Simulation summary

* Ag3Br2F6Sb (space group C2/m, #12): r2SCAN meta-GGA Ag 4d orbital occupancy per atom 9.9, silver 4d band centre (filled states only, valence band top at zero) -1.97 eV, Sb 5s orbital occupancy per atom 0.6, antimony 5s band centre (filled states only, valence band top at zero) -10.15 eV, Sb 5p orbital occupancy per atom 0.8, antimony 5p band centre (filled states only, valence band top at zero) -7.02 eV
* HgI3Pu (space group P-1, #2): r2SCAN+rVV10 cell volume per atom 46.8 Å³/atom
* Cu3Hf2Pd3 (space group R32, #155): r2SCAN meta-GGA CIELAB lightness 78, a* (CIELAB colour) -1, color parameter b* 5, chroma in the CIE L*a*b* colour space 5
* MgNi2Sb (space group Fm-3m): r2SCAN meta-GGA D(EF) 0.39 per eV per atom
* NiO8Ru2Tl (space group C2/m, #12), ruthenium-99 Mössbauer spectra: r2SCAN meta-GGA isomer shift at Ru nuclei with respect to a metallic Ru absorber 0.53 mm/s, Mössbauer quadrupole coupling of ruthenium -0.26 mm/s, electric field gradient Vzz at Ru -3.37 ×10²¹ V/m², η of the EFG at Ru 0.48
* brannerite-type copper(II) metavanadate (space group C2/m, #12): r2SCAN meta-GGA (remark: elastically unstable) stiffness matrix element C46 -66.0 GPa
* Au3Sc4Sn (space group R-3m, #166): r2SCAN meta-GGA ⟨V_Bader⟩(Sc) 11.5 Å^3, ⟨V_Bader⟩(Au) 28.0 Å^3, ⟨V_Bader⟩(Sn) 33.1 Å^3
* CInLa2Ru (space group P4/mmm, #123): r2SCAN meta-GGA La 5d contribution to N(EF) in states per eV per La atom 0.39, La 4f contribution to N(EF) in states per eV per La atom 0.087, Ru 4d contribution to N(EF) in states per eV per Ru atom 0.63, In 5s contribution to N(EF) in states per eV per In atom 0.054, In 5p contribution to N(EF) in states per eV per In atom 0.49, C 2p contribution to N(EF) in states per eV per C atom 0.17
* Ni5Zr (space group P6/mmm, #191): r2SCAN meta-GGA Zr 4d contribution to N(EF) in states per eV per Zr atom 0.55, Ni 3d contribution to N(EF) in states per eV per Ni atom 0.73
* C4CoSr2 (space group P-1, #2): r2SCAN meta-GGA cell volume per atom 16.1 Å³/atom
* AsHfNi5 (space group P4/mmm, #123): r2SCAN meta-GGA CIELAB lightness 81, a* (CIELAB colour) -1, color parameter b* 4, chroma in the CIE L*a*b* colour space 4
* C6H12CaO14P2 (space group P-1): r2SCAN+rVV10 electric field gradient Vzz at Ca 3.30 ×10²¹ V/m², η of the EFG at Ca 0.64, Ca quadrupolar coupling magnitude 3.25 MHz, max. NQR freq. (Ca) 0.667 MHz, electric field gradient Vzz at P -5.91 ×10²¹ V/m², η of the EFG at P 0.85
* AlCrS6Sc2 (space group R3, #146): r2SCAN meta-GGA E_above_hull 94 meV/atom, E_coh 4.87 eV/atom, crystal density 3.14 g cm⁻³
* Br6CdK2Mn (space group P21/c, #14): r2SCAN+U+rVV10 E_form -1.48 eV/atom
* S4Se2TaW2 (space group P3m1, #156): r2SCAN+rVV10 Ta 5d contribution to N(EF) in states per eV per Ta atom 0.74, W 5d contribution to N(EF) in states per eV per W atom 0.017, Se 4p contribution to N(EF) in states per eV per Se atom 0.17, S 3p contribution to N(EF) in states per eV per S atom 0.006
* AgCu6 (space group I4/mmm, #139): r2SCAN meta-GGA Cu 3d orbital occupancy per atom 9.8, Cu 3d-band center vs. EF (occupied states) -2.93 eV, Ag 4d orbital occupancy per atom 9.8, Ag 4d-band center vs. EF (occupied states) -5.28 eV